Computed values

1. 211 MAX phase Nb2AlC(10-10) surface, film thickness 13.5 Å: DFT-PBE surface energy 2.81 J/m²
2. In4P2AsSb (P-42m), Si incorporated on the Sb sublattice (Si(Sb)), 1 in every 4 substituted: vdW-DF-cx (remark: doubtful: it includes the strain energy of another functional's geometry) substitution energy 0.92 eV